Hf2 N5 Nb1 Ti2 (Cm) was studied in LAK (remark: doubtful: it includes the strain energy of another functional's geometry), where its formation energy equals -1.66 eV/atom.

wurtzite GaP (P6₃mc) (shear strain of +1.8% between the [0001] and [11-20] directions) was studied in GFN1-xTB (tight binding), where its energy relative to the unstrained cell equals 0.731 meV/atom and its shear stress equals 0.583 GPa.